At the r²SCAN+SOC level, Pt₅W (space group No. 123) shows a density of states within about 0.2 eV of the Fermi energy of 1.044 states/eV per atom.
At the r²SCAN+rVV10 level, AlCu₃Ag₄ (space group No. 139) (+3.6% strain applied along the [001] axis) shows a density of states within about 0.2 eV of the Fermi energy of 0.274 states/eV per atom.
According to HSE06, 8H-SiC (space group P63mc) (+1.8% shear strain between [11-20] and [1-100]) has a mean nearest-neighbor separation of 1.875 angstrom, a min. C–1NN distance of 1.874 angstrom and a longest C–neighbour distance in the first coordination sphere of 1.889 angstrom.
According to PBEsol, Co₇Ti₃ (space group No. 12) (10 GPa) has a density of states within about 0.2 eV of the Fermi energy of 1.029 states/eV per atom.